Calculated properties

With r2SCAN meta-GGA, we obtain for Ce1 Li3 Pu2 Se6 in C2/m, monoclinic a formation energy per atom of -1.82 eV per atom.

With r2SCAN meta-GGA, we obtain for Al1 Au1 Ga1 Sc1 in Pmmm, orthorhombic an atomic volume of 17.2 Å³/atom.